Ni4RhAl5 in P4/mmm / LDA (VWN) / electronic DOS in a window of about ±0.2 eV centered on the Fermi energy 0.380 states/eV per atom
AgCu8 in P-31m, -0.5% uniaxial strain parallel to [1-100] / DFT-PBEsol (remark: doubtful: the k-mesh, or the interpolation on it, may be too coarse) / electronic DOS in a window of about ±0.2 eV centered on the Fermi energy 0.264 states/eV per atom
Ta3V4 in I4/mmm / DFT-PBEsol / electronic DOS in a window of about ±0.2 eV centered on the Fermi energy 1.597 states/eV per atom
AgMnAuAsTe4 in I-4 / LAK / electronic DOS in a window of about ±0.2 eV centered on the Fermi energy 0.172 states/eV per atom / spin polarisation of the electronic states near the Fermi level 52.40 % / maximum site-projected spin moment 4.218 Bohr magnetons
Au3Cu4In2 in C2/m, cell parameters taken from Au3Ag4In2 / vdW-DF3-opt2 / electronic DOS in a window of about ±0.2 eV centered on the Fermi energy 0.336 states/eV per atom
La5InSe4 in I4/m, +1% uniaxial strain along [110] / DFT-r2SCAN / electronic DOS in a window of about ±0.2 eV centered on the Fermi energy 0.448 states/eV per atom / strain energy per atom 0.740 meV/atom / uniaxial stress σ (positive in tension) 0.812 GPa
Nb3MoN4 in P-6m2, under biaxial strain of +1.5% in the (0001) plane / rev-vdW-DF2 / electronic DOS in a window of about ±0.2 eV centered on the Fermi energy 0.316 states/eV per atom / strain energy per atom 9.690 meV/atom / average in-plane stress (tensile positive) 9.874 GPa
Ba2ZnAl in Imm2 / SCAN+rVV10 (remark: doubtful) / electronic DOS in a window of about ±0.2 eV centered on the Fermi energy 0.735 states/eV per atom
HfNbSe2Te2 in C2/m / SOGGA11 / electronic DOS in a window of about ±0.2 eV centered on the Fermi energy 0.487 states/eV per atom
Co2Pt2Ni3 in C2/m, +2.4% uniaxial strain along [010] / DFT (LDA) / electronic DOS in a window of about ±0.2 eV centered on the Fermi energy 1.183 states/eV per atom / spin polarisation of the electronic states near the Fermi level -60.65 % / maximum site-projected spin moment 1.707 Bohr magnetons
Ta5C3As2 in R-3m, cell parameters taken from Ta5C3P2 / DFT-HSE06 / electronic DOS in a window of about ±0.2 eV centered on the Fermi energy 0.264 states/eV per atom
TaV7 in I4/mmm / DFT-r2SCAN / electronic DOS in a window of about ±0.2 eV centered on the Fermi energy 1.681 states/eV per atom
TiNi2Zn3 in P4/mmm / r2SCAN-L / electronic DOS in a window of about ±0.2 eV centered on the Fermi energy 0.711 states/eV per atom
PdZrF6 in R-3, at 1.5 GPa / DFT-r2SCAN / electronic DOS in a window of about ±0.2 eV centered on the Fermi energy 1.090 states/eV per atom
SbTeSe3 in P21/m / DFT-r2SCAN / electronic DOS in a window of about ±0.2 eV centered on the Fermi energy 0.401 states/eV per atom
Zr2Si (dizirconium silicide) in P-62m / DFT-r2SCAN / electronic DOS in a window of about ±0.2 eV centered on the Fermi energy 0.637 states/eV per atom / E − E(P4/nmm) -68.83 meV/atom
CoPtPdNi5 in P4/mmm, +1% uniaxial strain parallel to [110] / MS0 / electronic DOS in a window of about ±0.2 eV centered on the Fermi energy 0.901 states/eV per atom / spin polarisation of the electronic states near the Fermi level -61.89 % / maximum site-projected spin moment 2.018 Bohr magnetons
Sr2MnReO6 in Fm-3m, at p = 16 GPa / AM05+SOC (remark: doubtful) / electronic DOS in a window of about ±0.2 eV centered on the Fermi energy 0.333 states/eV per atom / maximum site-projected spin moment 2.331 Bohr magnetons / largest single-atom μ_orb (magnitude) 0.069 Bohr magnetons
LuGe3 in Cmcm, on the lattice of TiGe3 / DFT-PBEsol / electronic DOS in a window of about ±0.2 eV centered on the Fermi energy 0.287 states/eV per atom / modulus of rigidity (Hill average) 78.59 GPa / Hill Young's modulus EH 201.5 GPa / Poisson's ratio from the Hill-averaged bulk and shear moduli 0.282 / longitudinal wave speed cL in a polycrystal 5.106 km/s / vt (polycrystal) 2.812 km/s
Au7Ni2 in P-31m, -1.5% uniaxial strain along [1-100], other dimensions held / DFT-r2SCAN / electronic DOS in a window of about ±0.2 eV centered on the Fermi energy 0.577 states/eV per atom / strain energy per atom 2.410 meV/atom / uniaxial stress σ (positive in tension) -3.309 GPa
CaIrIn2 in Cmcm / DFT (LDA) / electronic DOS in a window of about ±0.2 eV centered on the Fermi energy 0.474 states/eV per atom
MnRuSi4 in P4/mmm, cell parameters taken from MnFeSi4 / DFT-PBEsol (remark: doubtful) / electronic DOS in a window of about ±0.2 eV centered on the Fermi energy 0.461 states/eV per atom
Ag8Al in C2/m / DFT-PBEsol (remark: doubtful) / electronic DOS in a window of about ±0.2 eV centered on the Fermi energy 0.250 states/eV per atom
Sc4IrCoNi2 in R-3m / DFT-PBEsol / electronic DOS in a window of about ±0.2 eV centered on the Fermi energy 0.616 states/eV per atom